DFT results

| Compound | System | Functional | Result |
|---|---|---|---|
| 1st intermediate of Ga-P cleavage by aq. HF2⁻ (Ga(OH)2(H2O)-PH2, cluster model for GaP) | 3 further explicit waters, etchant at 1 mol/L, a path on which the metal first binds the new group; at this point: with the bond whole and a new group other than water on the metal | ωB97M-V/SMD//B3LYP-D4 | Ga–P(leaving group) Wiberg bond index 0.95; IAO partial charge of the central Ga 1.14 e; partial charge on the leaving phosphorus from intrinsic atomic orbital analysis -0.21 e; WBI of the newly formed Ga–F bond 0.53 |
| TS1 for Ga–P cleavage by H3PO4 in the GaP cluster model GaCl2(H2O)-PH2 in aqueous solution | 3 further explicit waters, etchant at 1 mol/L, a path on which the metal first binds the new group; at this point: Ga-O forms | ωB97M-V/SMD//B3LYP-D4 | Ga–P(leaving group) Wiberg bond index 0.96; IAO partial charge of the central Ga 0.76 e; partial charge on the leaving phosphorus from intrinsic atomic orbital analysis -0.17 e; forming-bond Ga–O Wiberg index 0.20 |